Relaxed structures from a DFT study of interstitial F at the 90° Shockley partial in Si (Fd-3m)

They can include metastable forms and reference structures, such as a clean host or a free molecule. Learned potentials proposed many of the starting structures, and made any amorphous part.

The defect in the dipole's cell (FSi576, charge -1), relaxed in r2SCAN:
577
Lattice="18.8433 -18.9121 -0.0004 21.0148 18.9121 -0.0003 0 0 15.3992" pbc="T T T"
Si 16.452 -12.991 0.045
Si 23.084 -12.989 0.043
Si 18.668 -12.204 0.038
Si 25.256 -12.154 0.036
Si 11.928 -9.85 0.032
Si 14.165 -9.051 -0.001
Si 9.707 -5.787 0.048
Si 30.718 5.794 0.046
Si 32.948 6.662 0.048
Si 26.258 9.059 0.008
Si 21.789 9.853 0
Si 28.496 9.859 0.034
Si 15.175 12.159 0.027
Si 21.757 12.213 0.037
Si 17.346 12.998 0.037
Si 23.972 13.002 0.048
Si 21.009 -16.15 0.097
Si 16.55 -15.351 0.086
Si 7.478 -6.654 0.052
Si 9.698 -3.372 0.068
Si 31.831 -2.946 0.085
Si 5.071 -2.746 0.106
Si 35.351 2.755 0.099
Si 8.65 2.899 0.128
Si 30.731 3.376 0.061
Si 4.342 3.57 0.099
Si 17.249 15.351 0.085
Si 23.874 15.361 0.089
Si 19.424 16.162 0.092
Si 37.948 -0.392 0.174
Si 2.487 0.406 0.183
Si 35.688 0.399 0.226
Si 4.743 -0.389 0.254
Si 31.477 -0.655 0.389
Si 9.094 0.62 0.53
Si 29.215 -0.79 1.023
Si 11.363 0.627 1.425
Si 15.745 -0.402 1.694
Si 24.669 0.424 1.707
Si 26.368 -5.91 1.848
Si 26.428 -3.566 1.804
Si 13.149 -3.478 1.824
Si 19.896 -3.542 1.832
Si 28.659 -2.915 1.8
Si 15.446 -2.746 1.821
Si 22.131 -2.731 1.823
Si 22.414 -0.38 1.769
Si 18.005 0.391 1.761
Si 18.292 2.74 1.82
Si 24.965 2.762 1.84
Si 11.78 2.909 1.784
Si 13.995 3.593 1.803
Si 20.524 3.552 1.837
Si 14.057 5.932 1.843
Si 15.29 -9.842 1.928
Si 21.945 -9.841 1.918
Si 28.519 -9.794 1.866
Si 17.52 -9.058 1.917
Si 24.141 -9.031 1.908
Si 30.736 -6.782 1.86
Si 17.554 -6.695 1.876
Si 24.16 -6.685 1.869
Si 13.083 -5.857 1.879
Si 19.786 -5.901 1.868
Si 27.266 3.478 1.852
Si 20.636 5.91 1.872
Si 27.342 5.862 1.892
Si 16.264 6.698 1.866
Si 22.867 6.706 1.883
Si 9.687 6.8 1.86
Si 16.286 9.041 1.905
Si 22.902 9.068 1.921
Si 11.903 9.812 1.865
Si 18.481 9.852 1.917
Si 25.132 9.854 1.934
Si 17.695 -16.141 2.016
Si 19.892 -15.348 2.013
Si 13.085 -13.021 1.98
Si 19.786 -12.993 1.968
Si 15.313 -12.213 1.965
Si 21.984 -12.196 1.961
Si 10.813 -9.026 1.959
Si 10.827 -6.622 1.96
Si 32.923 -5.997 1.96
Si 6.322 -5.883 1.982
Si 32.876 -3.672 2.029
Si 6.249 -3.511 2.018
Si 34.996 -2.762 2.021
Si 8.47 -2.647 2.028
Si 31.942 2.655 2.026
Si 5.44 2.771 2.034
Si 34.169 3.518 2.014
Si 7.569 3.663 2.04
Si 7.508 5.995 1.967
Si 29.597 6.63 1.961
Si 29.609 9.034 1.96
Si 18.445 12.206 1.957
Si 25.11 12.224 1.968
Si 20.642 13.004 1.967
Si 20.539 15.359 2.01
Si 22.736 16.154 2.02
Si 1.417 -0.397 2.099
Si 39.025 0.412 2.09
Si 34.617 -0.415 2.172
Si 5.809 0.424 2.205
Si 32.324 0.31 2.335
Si 8.089 -0.309 2.389
F 28.921 0.32 2.369
Si 12.378 -0.305 3.42
Si 25.677 -0.401 3.64
Si 14.67 0.403 3.592
Si 25.416 -2.75 3.739
Si 12.027 -2.647 3.74
Si 19.082 -0.407 3.692
Si 21.332 0.412 3.696
Si 15.003 2.746 3.72
Si 17.226 3.535 3.747
Si 10.777 3.758 3.734
Si 18.634 -9.844 3.846
Si 25.224 -9.819 3.837
Si 14.166 -9.05 3.849
Si 20.848 -9.05 3.838
Si 27.421 -9.041 3.793
Si 14.196 -6.671 3.808
Si 20.876 -6.692 3.798
Si 27.421 -6.719 3.777
Si 29.642 -6.042 3.775
Si 16.447 -5.906 3.796
Si 23.089 -5.886 3.79
Si 29.669 -3.732 3.761
Si 16.549 -3.545 3.751
Si 23.19 -3.531 3.753
Si 18.806 -2.754 3.752
Si 21.612 2.762 3.758
Si 23.864 3.56 3.77
Si 17.33 5.891 3.786
Si 23.973 5.92 3.806
Si 10.781 6.064 3.773
Si 13.001 6.739 3.772
Si 19.543 6.699 3.8
Si 26.226 6.687 3.82
Si 13.003 9.06 3.791
Si 19.575 9.057 3.837
Si 15.204 9.828 3.835
Si 21.79 9.854 3.849
Si 21.009 -16.15 3.946
Si 16.552 -15.351 3.932
Si 16.453 -12.992 3.894
Si 23.083 -12.989 3.893
Si 18.669 -12.203 3.886
Si 25.256 -12.154 3.886
Si 11.928 -9.848 3.884
Si 7.479 -6.652 3.902
Si 9.708 -5.786 3.897
Si 9.7 -3.37 3.917
Si 27.848 0.492 3.885
Si 28.35 2.789 3.858
Si 35.355 2.758 3.947
Si 30.726 3.392 3.934
Si 4.341 3.57 3.948
Si 30.719 5.809 3.9
Si 32.948 6.668 3.902
Si 26.259 9.066 3.853
Si 28.497 9.862 3.885
Si 15.174 12.16 3.882
Si 21.757 12.213 3.887
Si 17.345 13 3.887
Si 23.972 13.002 3.897
Si 17.249 15.352 3.939
Si 23.874 15.361 3.938
Si 19.424 16.163 3.941
Si 31.802 -2.889 3.963
Si 5.071 -2.746 3.956
Si 37.952 -0.391 4.014
Si 2.486 0.405 4.033
Si 8.65 2.899 3.977
Si 4.742 -0.39 4.105
Si 35.696 0.403 4.069
Si 31.344 -0.612 4.333
Si 9.094 0.621 4.381
Si 11.363 0.627 5.275
Si 29.117 -0.612 5.418
Si 15.746 -0.399 5.541
Si 22.385 -0.385 5.627
Si 18.004 0.392 5.607
Si 24.636 0.425 5.597
Si 11.78 2.909 5.633
Si 28.52 -9.794 5.715
Si 30.737 -6.784 5.71
Si 17.553 -6.697 5.726
Si 24.158 -6.689 5.72
Si 13.085 -5.854 5.728
Si 19.783 -5.904 5.719
Si 26.365 -5.919 5.701
Si 26.423 -3.579 5.675
Si 13.151 -3.475 5.673
Si 19.892 -3.547 5.681
Si 28.638 -2.894 5.657
Si 15.448 -2.743 5.669
Si 22.123 -2.734 5.676
Si 18.29 2.739 5.669
Si 24.959 2.772 5.696
Si 13.996 3.593 5.653
Si 20.524 3.552 5.685
Si 14.057 5.932 5.692
Si 20.636 5.91 5.721
Si 16.265 6.697 5.716
Si 22.865 6.707 5.734
Si 9.687 6.801 5.709
Si 11.904 9.811 5.713
Si 13.09 -13.019 5.829
Si 19.785 -12.994 5.817
Si 15.315 -12.213 5.814
Si 21.983 -12.197 5.811
Si 15.289 -9.843 5.778
Si 21.943 -9.843 5.768
Si 17.52 -9.059 5.767
Si 10.815 -9.02 5.81
Si 24.139 -9.033 5.758
Si 10.829 -6.617 5.811
Si 32.92 -5.984 5.809
Si 6.322 -5.883 5.832
Si 27.226 3.571 5.767
Si 27.326 5.927 5.769
Si 7.508 5.995 5.817
Si 29.599 6.644 5.818
Si 16.287 9.041 5.755
Si 29.613 9.043 5.812
Si 22.902 9.069 5.77
Si 18.481 9.852 5.766
Si 25.133 9.855 5.784
Si 18.445 12.207 5.807
Si 25.11 12.224 5.817
Si 20.642 13.005 5.817
Si 17.694 -16.142 5.865
Si 19.891 -15.349 5.862
Si 32.868 -3.655 5.882
Si 6.25 -3.511 5.868
Si 34.995 -2.758 5.871
Si 8.471 -2.647 5.878
Si 1.413 -0.397 5.949
Si 39.019 0.41 5.939
Si 31.956 2.658 5.879
Si 5.44 2.771 5.884
Si 34.177 3.522 5.862
Si 7.569 3.663 5.889
Si 20.539 15.36 5.86
Si 22.736 16.155 5.87
Si 34.634 -0.409 6.013
Si 5.81 0.424 6.054
Si 8.09 -0.309 6.239
Si 32.358 0.321 6.191
Si 12.378 -0.306 7.27
Si 28.008 0.338 7.336
Si 14.672 0.402 7.442
Si 19.071 -0.402 7.542
Si 25.722 -0.391 7.487
Si 27.42 -9.047 7.643
Si 20.876 -6.693 7.648
Si 27.421 -6.727 7.628
Si 29.641 -6.054 7.626
Si 16.447 -5.905 7.645
Si 23.088 -5.886 7.641
Si 29.651 -3.75 7.595
Si 16.549 -3.544 7.601
Si 23.189 -3.53 7.604
Si 18.806 -2.753 7.601
Si 25.406 -2.733 7.589
Si 12.027 -2.647 7.59
Si 21.313 0.416 7.553
Si 15.004 2.745 7.569
Si 28.392 2.68 7.625
Si 21.601 2.763 7.612
Si 17.226 3.533 7.597
Si 23.856 3.562 7.624
Si 10.777 3.758 7.584
Si 17.331 5.889 7.636
Si 10.782 6.064 7.622
Si 13.002 6.738 7.621
Si 19.544 6.698 7.65
Si 13.004 9.059 7.639
Si 16.454 -12.991 7.744
Si 23.083 -12.99 7.742
Si 18.668 -12.204 7.736
Si 25.255 -12.156 7.736
Si 11.929 -9.849 7.732
Si 18.633 -9.845 7.696
Si 25.223 -9.822 7.687
Si 14.165 -9.05 7.699
Si 20.847 -9.05 7.688
Si 14.195 -6.67 7.658
Si 9.708 -5.785 7.748
Si 23.969 5.924 7.658
Si 26.212 6.713 7.692
Si 32.948 6.665 7.749
Si 19.576 9.056 7.686
Si 26.252 9.083 7.716
Si 15.203 9.829 7.683
Si 21.79 9.854 7.7
Si 28.496 9.866 7.737
Si 15.173 12.163 7.727
Si 21.758 12.213 7.736
Si 17.345 13 7.736
Si 23.973 13.002 7.748
Si 21.008 -16.15 7.796
Si 16.554 -15.35 7.783
Si 7.479 -6.65 7.753
Si 9.699 -3.369 7.767
Si 31.776 -2.878 7.806
Si 5.072 -2.746 7.805
Si 35.357 2.757 7.796
Si 8.65 2.899 7.827
Si 30.723 3.384 7.768
Si 4.341 3.569 7.798
Si 30.717 5.798 7.75
Si 17.249 15.353 7.786
Si 23.876 15.361 7.787
Si 19.424 16.163 7.791
Si 37.951 -0.392 7.869
Si 2.486 0.405 7.881
Si 35.695 0.401 7.921
Si 4.743 -0.39 7.953
Si 31.312 -0.594 8.155
Si 9.095 0.62 8.23
Si 11.364 0.627 9.125
Si 29.057 -0.6 9.158
Si 15.742 -0.401 9.394
Si 24.636 0.416 9.423
Si 26.362 -5.921 9.548
Si 26.427 -3.582 9.513
Si 13.149 -3.477 9.524
Si 19.892 -3.543 9.531
Si 28.639 -2.885 9.485
Si 15.446 -2.745 9.52
Si 22.124 -2.73 9.524
Si 22.39 -0.378 9.469
Si 18.001 0.391 9.462
Si 18.289 2.74 9.521
Si 24.962 2.756 9.539
Si 11.78 2.909 9.483
Si 13.996 3.592 9.503
Si 20.519 3.552 9.54
Si 14.057 5.931 9.542
Si 15.291 -9.841 9.628
Si 21.942 -9.844 9.617
Si 28.52 -9.797 9.565
Si 17.521 -9.057 9.616
Si 24.138 -9.035 9.607
Si 30.74 -6.791 9.558
Si 17.554 -6.695 9.576
Si 24.157 -6.692 9.568
Si 13.083 -5.857 9.579
Si 19.784 -5.901 9.568
Si 27.263 3.495 9.551
Si 20.633 5.91 9.574
Si 27.335 5.873 9.594
Si 16.265 6.695 9.564
Si 22.864 6.708 9.587
Si 9.687 6.799 9.56
Si 16.288 9.038 9.6
Si 22.9 9.07 9.623
Si 11.906 9.805 9.563
Si 18.482 9.85 9.615
Si 25.128 9.862 9.643
Si 17.695 -16.142 9.715
Si 19.892 -15.349 9.713
Si 13.089 -13.019 9.678
Si 19.785 -12.994 9.667
Si 15.316 -12.211 9.663
Si 21.982 -12.198 9.661
Si 10.813 -9.025 9.659
Si 10.827 -6.622 9.66
Si 32.919 -5.983 9.653
Si 6.322 -5.881 9.683
Si 32.862 -3.652 9.712
Si 6.249 -3.51 9.719
Si 34.992 -2.758 9.716
Si 8.47 -2.646 9.729
Si 31.958 2.657 9.718
Si 5.439 2.77 9.734
Si 34.178 3.521 9.708
Si 7.569 3.662 9.739
Si 7.508 5.993 9.667
Si 29.593 6.631 9.663
Si 29.609 9.035 9.662
Si 18.447 12.204 9.654
Si 25.108 12.229 9.673
Si 20.643 13.003 9.666
Si 20.542 15.359 9.707
Si 22.738 16.154 9.718
Si 1.419 -0.398 9.799
Si 39.028 0.412 9.786
Si 34.625 -0.41 9.863
Si 5.808 0.423 9.905
Si 32.341 0.312 10.017
Si 8.089 -0.308 10.089
Si 12.378 -0.305 11.121
Si 28.001 0.322 11.107
Si 25.724 -0.383 11.314
Si 14.67 0.403 11.294
Si 29.654 -3.749 11.425
Si 25.415 -2.731 11.427
Si 12.027 -2.647 11.44
Si 19.073 -0.406 11.395
Si 21.321 0.411 11.4
Si 15.002 2.746 11.421
Si 17.225 3.535 11.449
Si 10.777 3.757 11.434
Si 18.635 -9.842 11.546
Si 25.223 -9.822 11.536
Si 14.164 -9.052 11.548
Si 20.849 -9.048 11.537
Si 27.42 -9.048 11.492
Si 14.194 -6.672 11.508
Si 20.878 -6.689 11.498
Si 27.422 -6.727 11.474
Si 29.642 -6.053 11.469
Si 16.446 -5.907 11.496
Si 23.091 -5.881 11.488
Si 16.547 -3.546 11.452
Si 23.193 -3.525 11.451
Si 18.804 -2.755 11.453
Si 28.386 2.653 11.461
Si 21.61 2.761 11.459
Si 23.864 3.555 11.468
Si 17.329 5.891 11.487
Si 23.972 5.916 11.507
Si 10.782 6.063 11.473
Si 13.002 6.737 11.472
Si 19.541 6.699 11.502
Si 26.225 6.682 11.524
Si 13.004 9.057 11.49
Si 19.574 9.057 11.538
Si 15.205 9.824 11.528
Si 21.007 -16.151 11.647
Si 16.555 -15.348 11.633
Si 16.455 -12.989 11.593
Si 23.082 -12.99 11.593
Si 18.67 -12.202 11.587
Si 25.255 -12.156 11.586
Si 11.926 -9.853 11.582
Si 7.478 -6.653 11.602
Si 9.707 -5.786 11.597
Si 9.699 -3.371 11.617
Si 35.36 2.759 11.643
Si 30.722 3.374 11.608
Si 4.34 3.569 11.649
Si 30.716 5.793 11.595
Si 32.945 6.661 11.598
Si 26.258 9.062 11.559
Si 21.788 9.854 11.551
Si 28.496 9.86 11.586
Si 15.178 12.155 11.566
Si 21.757 12.214 11.588
Si 17.348 12.997 11.583
Si 23.97 13.005 11.601
Si 17.255 15.35 11.626
Si 23.874 15.363 11.64
Si 19.428 16.162 11.636
Si 31.786 -2.895 11.651
Si 5.07 -2.745 11.656
Si 37.961 -0.391 11.713
Si 2.484 0.405 11.734
Si 8.65 2.899 11.677
Si 4.741 -0.389 11.805
Si 35.71 0.404 11.758
Si 31.335 -0.611 11.999
Si 9.094 0.621 12.081
Si 29.069 -0.611 12.913
Si 11.362 0.627 12.975
Si 15.745 -0.399 13.245
Si 28.651 -2.889 13.321
Si 22.394 -0.388 13.32
Si 18.003 0.393 13.312
Si 24.649 0.414 13.257
Si 11.779 2.909 13.334
Si 28.519 -9.796 13.415
Si 30.74 -6.787 13.404
Si 17.553 -6.697 13.426
Si 24.159 -6.687 13.417
Si 13.084 -5.856 13.429
Si 19.784 -5.904 13.419
Si 26.366 -5.917 13.394
Si 26.433 -3.577 13.355
Si 13.15 -3.476 13.374
Si 19.892 -3.547 13.382
Si 15.448 -2.744 13.37
Si 22.123 -2.735 13.372
Si 18.289 2.74 13.371
Si 24.971 2.756 13.384
Si 27.268 3.482 13.397
Si 13.995 3.592 13.354
Si 20.524 3.55 13.386
Si 14.056 5.931 13.393
Si 20.635 5.909 13.422
Si 27.34 5.865 13.444
Si 16.264 6.698 13.416
Si 22.865 6.704 13.434
Si 9.687 6.8 13.41
Si 11.904 9.808 13.414
Si 13.09 -13.017 13.527
Si 19.785 -12.993 13.518
Si 15.316 -12.212 13.513
Si 21.983 -12.197 13.511
Si 15.29 -9.842 13.478
Si 21.944 -9.842 13.467
Si 17.521 -9.058 13.467
Si 10.813 -9.025 13.508
Si 24.14 -9.033 13.457
Si 10.827 -6.621 13.51
Si 32.93 -6.006 13.496
Si 6.321 -5.884 13.532
Si 32.889 -3.682 13.542
Si 7.508 5.995 13.517
Si 29.597 6.629 13.51
Si 16.285 9.041 13.453
Si 29.612 9.033 13.51
Si 22.901 9.067 13.471
Si 18.481 9.852 13.466
Si 25.133 9.851 13.486
Si 18.445 12.206 13.505
Si 25.11 12.221 13.519
Si 20.642 13.005 13.517
Si 17.693 -16.142 13.567
Si 19.891 -15.349 13.564
Si 6.249 -3.511 13.568
Si 35.007 -2.766 13.559
Si 8.47 -2.647 13.578
Si 39.018 0.41 13.642
Si 31.96 2.659 13.563
Si 5.44 2.771 13.584
Si 34.181 3.523 13.558
Si 7.569 3.663 13.589
Si 20.538 15.36 13.559
Si 22.734 16.156 13.571
Si 1.413 -0.396 13.652
Si 34.659 -0.414 13.698
Si 32.393 0.321 13.826
Si 5.81 0.424 13.754
Si 8.09 -0.31 13.939
Si 28.004 0.332 14.843
Si 12.377 -0.307 14.971
Si 14.671 0.402 15.144
Si 19.081 -0.402 15.243
Si 25.728 -0.399 15.153
Si 27.421 -9.045 15.343
Si 20.877 -6.693 15.348
Si 27.419 -6.723 15.324
Si 29.64 -6.053 15.318
Si 16.448 -5.905 15.345
Si 23.09 -5.887 15.338
Si 29.671 -3.744 15.268
Si 16.549 -3.543 15.302
Si 23.191 -3.532 15.3
Si 18.808 -2.753 15.302
Si 25.411 -2.737 15.269
Si 12.026 -2.649 15.29
Si 21.328 0.412 15.252
Si 15.003 2.745 15.27
Si 28.406 2.653 15.314
Si 21.609 2.76 15.31
Si 17.225 3.535 15.298
Si 23.869 3.555 15.312
Si 10.776 3.758 15.284
Si 17.329 5.891 15.337
Si 10.781 6.064 15.323
Si 13.001 6.739 15.322
Si 13.003 9.06 15.341
Si 18.633 -9.845 15.397
Si 25.223 -9.82 15.386
Si 20.848 -9.05 15.387
Si 14.195 -6.671 15.358
Si 23.974 5.916 15.354
Si 19.543 6.698 15.35
Si 26.226 6.678 15.372
Si 19.575 9.057 15.387
Si 15.203 9.827 15.383
